Calculated properties

compound  space group  system  method  remark  result
amorphous In-Ga oxide (In:Ga = 2:1)  -  O atom (bonded to 2 In and 1 Ga; 3.55 Å from the defect) at an O vacancy holding one H (charge +1; as H on metal; the missing O was bonded to 2 In and 1 Ga; nearest metals Ga at 2.0 Å, In at 2.1 Å, In at 2.2 Å, In at 3.4 Å and In at 3.6 Å)  HSE06 on r²SCAN geometries  such values missed their lab check; a learned potential made the glass; includes a lasting rearrangement of the glass  ¹⁷O QCC (C_Q) 4.93 MHz
Ba-substituted rocksalt SrO (4 Ba_Sr per 16-f.u. cell)  -  one quasi-random cell, stress-free, space group P1, pseudocubic axes a ≤ b ≤ c  PBEsol on r²SCAN+rVV10 geometries  not checked against measurements  mean Z*_aa(O) -2.53 e; mean oxygen dynamical effective charge along the b axis -2.53 e; average c-axis Born charge of oxygen -2.54 e
gas-phase dissociative ionization e⁻ + Hf(allyl)(NMe2)3 → Hf(NMe2)3 + allyl⁺ + 2 e⁻  -  -  ωB97M-V//ωB97X-D3(BJ)  not checked against measurements  minimum energy thermochemically required for the reaction at 0 K 11.08 eV
aqueous-phase Ge–Cl scission of Ge(OH)3-Cl by HCl  -  3 further explicit waters, etchant at 1 mol/L, its parts already together, associative path  ωB97M-V/SMD//B3LYP-D4  this method missed its lab check; the change with temperature is unreliable  Gibbs free energy of activation ΔG‡ at 80 °C for the greatest climb from the reactants or any previously reached minimum 35.1 kJ/mol; lg(k/s⁻¹) per bond from Eyring theory at 80 °C and c(preassociated etchant) = 1 mol/L 7.7
reaction SiH3N(CH3)2* → N(CH3)2* + SiH3* on Si-terminated NiSi2(111) precovered with 3.5 N(CH3)2 per nm²  -  1.15 nm² cell  harmonic transition-state theory on r²SCAN+rVV10//rev-vdW-DF2  the same calculation in rev-vdW-DF2 missed its lab check on clean surfaces' barriers; the layer rearranges into a higher form than its reference, and a lower one may exist; may be too fast, as any rise to the separated fragments isn't counted  log₁₀ of the forward rate constant k_f (s⁻¹) at 200 °C -5.1; log₁₀ of the forward rate constant k_f (s⁻¹) at 300 °C -2.6; log₁₀ of the forward rate constant k_f (s⁻¹) at 400 °C -0.8; log10(s_r) at 300 °C, with s_r the reactive sticking coefficient without blocking by the layer -14.6
the reaction Ru(C6H6)(chd)* → Ru(cyclo[CH2CHCHCHCHCH])(C6H6)* + H* on Ru(0001) precovered with 7.5 CO per nm²  -  1.59 nm² cell, chd: 1,3-cyclohexadiene  RPBE//rev-vdW-DF2  any barrier to entering the layer is left out  transition-state energy relative to the gas-phase reactant 1.35 eV
initially clean monoclinic WO3(001) with 0.9 O per nm² each replaced by 2 Br  -  1.08 nm² cell  r²SCAN+rVV10  -  mean Bader charge of added Br bonded to 1 W -0.42 e; d(Br-W), mean for added Br bonded to 1 W 2.489 Å
a-In-Zn-O (cation ratio In:Zn = 5:1)  -  O atom (bonded to 2 In and 2 Zn; 2.59 Å from the defect) at an O vacancy (charge +2; the missing O was bonded to 4 In; nearest metals In at 2.3 Å, In at 2.7 Å, In at 2.7 Å, In at 2.8 Å and In at 3.4 Å)  r²SCAN  not checked against measurements; a learned potential made the glass; without the cell's charged background, about 0.2 eV higher per unit of positive charge; with the core hole its sign may differ  initial-state contribution to the O 1s binding energy shift from the average over O atoms in the defect-free film 0.32 eV; defect-induced initial-state shift in the O 1s binding energy of the same atom 0.38 eV
Ru2Al3 intermetallic  #139  migration of the sulfur interstitial, in the fastest direction, within the (001) plane  r²SCAN + harmonic transition-state theory  not checked against measurements; most of the impurity would be trapped at vacancies, so a measured diffusivity would be lower  log10 of the diffusion coefficient in m²/s at 100 °C -38.2; log10 of the diffusion coefficient in m²/s at 400 °C -24.0; log10 of the diffusion coefficient in m²/s at 800 °C -17.4; activation energy for diffusion from the Arrhenius slope at 400 °C 2.35 eV; base-10 logarithm of the Arrhenius prefactor for diffusion in m²/s at 400 °C -6.4
rutile TiO2  #136  rhenium on the titanium site, charge 0, spin 3/2, about D2h symmetry, nucleus: O with 2 Ti at 1.95 Å and 1 Re at 2.00 Å, 2.0 Å from the atom with the most spin, mean of 4 alike  r²SCAN on HSE06 geometries  the sign means little, as η is near 1  ¹⁷O C_Q 2.37 MHz
vanadium nitride V2N  #162  vacancy-assisted magnesium migration, on V's site, paired with a vacancy of V  optB86b-vdW on r²SCAN geometries  not checked against measurements  impurity–vacancy binding energy (positive if attractive) 0.27 eV
a-In–Ga–Zn–O with cation ratio In:Ga:Zn = 3:1:1  -  In atom (bonded to 6 O; 2.71 Å from the defect) at an O vacancy holding two H (charge +2; as one H on metal and a hydroxyl; the missing O was bonded to 4 In; nearest metals In at 2.1 Å, In at 2.5 Å, In at 2.6 Å, In at 3.1 Å and In at 3.7 Å)  r²SCAN  not checked against measurements; a learned potential made the glass; without the cell's charged background, about 0.2 eV higher per unit of positive charge; with the core hole its sign may differ  initial-state contribution to the In 1s binding energy shift from the average over In atoms in the defect-free film -0.01 eV; defect-induced initial-state shift in the In 1s binding energy of the same atom 0.01 eV
gaseous GeCl3(Me-amd)  -  name: trichloro(N,N'-dimethylacetamidinato)germane  binary-encounter-Bethe (BEB) theory on G0W0 levels//ωB97X-D3(BJ)  this method missed its lab check  maximum total EI cross section 28.7 Å²
near-interface Si vacancy in Si3N4/Si(001)  -  1.2 Å into the Si from interface 1  HISS  one site in one model; one charge is only metastable; the defect moves or rebonds away from this site; includes a wider rearrangement of the stack; its rebonding leaves an atom further out short of a bond; the same calculation in HSE06 missed its lab check  ε(+2/0) − E_VBM, Si -0.62 eV; ε(+1/0) − E_VBM, Si -1.12 eV
reaction Al(iPr-amd)I2* → AlI2* + iPr-amd* on Al/Cu-terminated θ-CuAl2(101)  -  iPr-amd: N,N'-diisopropylacetamidinate  optB88-vdW//rev-vdW-DF2  this method puts whole depositions too far uphill  reaction energy at infinite separation of the adsorbed species 0.22 eV
nickel film growth reaction Ni(CH2CHCH2)2(g) + 12 N2O(g) → Ni(s) + 6 CO2(g) + 5 H2(g) + 12 N2(g)  -  -  optB88-vdW//rev-vdW-DF2  this method missed its lab check, putting depositions too far uphill  electronic contribution to the reaction energy -29.00 eV; Δ_rG at 200 °C, p_i = 1 bar for every gas -36.77 eV; Δ_rG at 300 °C, p_i = 1 bar for every gas -38.11 eV; Δ_rG at 400 °C, p_i = 1 bar for every gas -39.49 eV
nickel silicide NiSi  #62  aluminum on the silicon site, MnP type structure, 96-site supercell  r²SCAN  not checked against measurements  energy gain over Al substituting on the Ni sublattice, Si-rich chemical-potential limit 1.66 eV; energy by which this site is favored over interstitial Al, Si-rich conditions 3.18 eV
β-Si3N4(0001) slab capped with 6.0 NH2/nm² and 6.0 NH/nm²  -  etch step (*N)2(*NH)Si(OH) + H2O(g) + NH3(g) → (*N)2Si(OH)2···*NH2 + NH3(g) (H2O adding across the Si-N back bond (to *NH), with NH3 as the proton's relay), 1.50 nm² cell  RPBE//r²SCAN+rVV10  not checked against measurements  energy of co-adsorption of both molecules prior to reaction (exothermic negative) -0.36 eV; overall reaction energy (isolated reactants to isolated products) 1.80 eV; energy of reaction for the most favourable site examined, with reactants and products at infinite separation 1.73 eV; reaction energy ΔE_r (free reactants to adsorbed products, desorption excluded) 1.77 eV
GaMe3 adsorbed on 4H-SiC(000-1), with one H on each top C atom  -  coverage 1.02 per nm², intact  ωB97M-V//r²SCAN+rVV10  not checked against measurements  E_ads (negative for stable adsorption) -0.53 eV
reaction HfF* + H* → Hf* + HF* on Si-terminated HfSi(210) (axes b < c < a)  -  -  harmonic transition-state theory on rev-vdW-DF2  this method missed its lab check on barriers  log10 of the reverse rate coefficient in s⁻¹ per surface site at 300 °C, for unit coverages of the reacting species 10.5
gas-phase dissociative ionization e⁻ + ReO2(NMe2) → ReO2 + NMe2⁺ (rearranged) + 2 e⁻  -  -  ωB97M-V//ωB97X-D3(BJ)  not checked against measurements  minimum energy thermochemically required for the reaction at 0 K 10.20 eV
B4 ZnO  -  arsenic on the oxygen site, net spin 1 μB at charge 0 and 0 μB at charge -1  r²SCAN  such values missed their lab check  Franck–Condon relaxation energy in charge state 0 after a vertical transition from charge state -1 0.51 eV; Huang–Rhys factor in charge state 0, starting from the geometry of charge state -1 17; energy of the effective phonon mode at charge 0, 1D configuration coordinate for the 0/-1 transition 21 meV; Franck–Condon relaxation energy in charge state -1 after a vertical transition from charge state 0 0.53 eV; Huang–Rhys factor in charge state -1, starting from the geometry of charge state 0 18; energy of the effective phonon mode at charge -1, 1D configuration coordinate for the 0/-1 transition 22 meV
H_i defect in amorphous Sn-Zn oxide, cation ratio Sn:Zn = 1:1  -  mean over samples, Fermi level at the conduction band minimum, against ½H2  r²SCAN  a learned potential made the glass; not checked against measurements  defect formation energy at the lowest-energy site, q = +1 -1.38 eV; ΔE_f(q = -1) at the lowest-energy site, with q = -1 limited to the hydride 0.98 eV
Si  #227  V interstitial at the Lomer dislocation, Burgers vector 1/2⟨110⟩, line along ⟨110⟩, glide plane (001), core structure: 5/7 ring, one defect per 15.4 Å of line  r²SCAN  the crystal between the cell's cores is strongly sheared  nearest-neighbour distance of V in the bulk, charge state +1 2.47 Å; Lowdin charge of V, bulk defect in charge state +1 0.61 e; local magnetic moment of V in the bulk host, charge state +1 (Hirshfeld partitioning) 2.41 μ_B
θ-Al2O3  #12  nitrogen on the oxygen site complexed with gallium on the aluminum site, charge 0, spin 1/2, on the Al site with 4 O at a mean 1.77 Å and the O site with 3 Al at a mean 1.79 Å, about C1 symmetry, nucleus: N with 2 Al at 1.82 to 1.90 Å and 1 Ga at 1.85 Å, part of the defect and with the most spin  DD-PBE0 on HSE06 geometries  -  isotropic ¹⁴N hfcc 29.0 MHz; ¹⁴N dipolar HFCC A_dip (A∥ = A_iso + 2A_dip) 40.9 MHz; ¹⁴N quadrupole coupling constant e²qQ/h 5.21 MHz; net spin within the atom's Voronoi cell 0.873 electrons
beta-Ga2O3  C2/m  Ca on Ga's site next to In on Ga's site, charge 0, spin 1/2, on the Ga site with 6 O at a mean 2.00 Å and the Ga site with 6 O at a mean 2.00 Å, about C1 symmetry, nucleus: Ca with 6 O at 2.14 to 2.32 Å, part of the defect, 2.32 Å from the atom with the most spin  HSE06  the isotropic part lacks core polarization  smallest principal ⁴³Ca hyperfine interaction constant by absolute value 1.32 MHz; ⁴³Ca hyperfine tensor eigenvalue of intermediate absolute value 2.59 MHz; ⁴³Ca principal hyperfine constant A_3 (largest in magnitude) 2.68 MHz
Q³ α-cristobalite SiO2(101) surface (4.9 SiOH nm⁻²)  -  band of the O-H stretch of weakly hydrogen-bonded OH bonded to Si (the higher in wavenumber of 2 such; one mode per cell) at the reacting site before the step Ga-O-H* + HfCl4 → Ga-O-HfCl3* + HCl (earlier: GaMe3 binds at O-H and loses Me as CH4, then H2O replaces the grafted group's Me with OH, releasing CH4 (twice)), 1.6 nm² cell  rev-vdW-DF2  such values missed their lab check in r2SCAN+rVV10  harmonic normal-mode frequency 3621 1/cm
B in-diffusion at Si/Ti-terminated TiSi(210)  -  axes b < c < a, 1.0 B atoms/nm², from its most stable site up to 2.15 Å deep to that 2.15 to 4.3 Å deep  RPBE on rescaled rev-vdW-DF2 geometries  not checked against measurements; run without spin, though it may be magnetic; a host atom moved far off its site  overall energy barrier without zero-point correction 2.75 eV
O vacancy in the vicinity of the a-InGaZn4O7/a-HfO2 interface  -  2.7 Å into the amorphous InGaZn4O7 from interface 1  TASK  one site in one model; one charge is only metastable; the glass itself may hold the carrier; includes a wider rearrangement of the stack; an unsure charge correction; a lower structure may be missing; the same calculation in HSE06 missed its lab check  Fermi level above the amorphous InGaZn4O7 VBM at which charge states +2 and 0 have equal formation energy 2.80 eV
water-induced rupture of the Ge–Ge bond in the model germanium cluster Ge(GeH3)2(OH)-GeH3 with the aid of NH3 in aqueous medium  -  3 further explicit waters, etchant at 1 mol/L, associative path  PBE0-D3(BJ)/SMD//B3LYP-D4  this method missed its lab check  G_rel of the reactant complex (RC) at 25 °C, with the infinitely separated reactants set to zero 12.5 kJ/mol; free-energy difference at 25 °C (first intermediate, an adduct, minus separated reactants) 66.2 kJ/mol; ΔG‡ of TS2 (Ge–Ge scission, 25 °C) measured from the separated reactants 99.2 kJ/mol; Gibbs free energy of the second intermediate (bond cleaved, new group on the central atom) relative to the separated reactants at 25 °C 89.9 kJ/mol; ΔG‡ for H transfer via TS3 measured from the separated reactants at 25 °C 108.9 kJ/mol; Gibbs free energy of the product complex relative to the separated reactants at 25 °C 28.7 kJ/mol
gas-phase reaction MoOCl4 + Si(OH)(CH3)(OSiH3)2 → Mo(OSi(CH3)(OSiH3)2)(OH)Cl4  -  second reactant: a molecular model of a silanol beside a methyl; surface modeled: a low-k organosilicate  ωB97M-V//ωB97X-D3(BJ)  not checked against measurements  ΔH of reaction at 298 K 21.0 kJ/mol; Gibbs free energy change for the reaction at 100 °C and 1 bar 97.9 kJ/mol; Gibbs free energy change for the reaction at 200 °C and 1 bar 118.7 kJ/mol; Gibbs free energy change for the reaction at 300 °C and 1 bar 139.4 kJ/mol; Gibbs free energy change for the reaction at 400 °C and 1 bar 159.9 kJ/mol
Al(C2H5)(pentane-2,4-dionate) adsorbed on Al-terminated Ni2Al3(10-11)  -  acac: acetylacetonate  rev-vdW-DF2  -  net Bader charge of the adsorbate -1.52 e; ΔΦ_ads at an area of 1.93 nm² per adsorbate -0.16 eV; harmonic ν_max of the adsorbate 3058 1/cm